1. Cr2In2K2O7 (P-3m1): PBE+U formation enthalpy -1.72 eV atom⁻¹
2. TiNb2Si6 (C222): DFT-LDA formation enthalpy -0.65 eV atom⁻¹
3. Mo4SSeTe6 (Pm): MACE-MPA-0+D3(BJ) (machine-learned potential) formation enthalpy -0.39 eV atom⁻¹
4. NbPbSr2O6 (P4/mmm): r²SCAN formation enthalpy -2.53 eV atom⁻¹
5. Cr4LiNa2O8 (Pmmn): PBE+U formation enthalpy -2.23 eV atom⁻¹
6. PtNiSi2 (Pmn21): r²SCAN formation enthalpy -0.57 eV atom⁻¹
7. InGa2P2As (I-4m2): PET-OMat-S (machine-learned potential) formation enthalpy -0.31 eV atom⁻¹
8. cesium chromium tribromide (C2/m): GGA-PBE (remark: doubtful: it includes the strain energy of another functional's geometry) formation enthalpy -1.25 eV atom⁻¹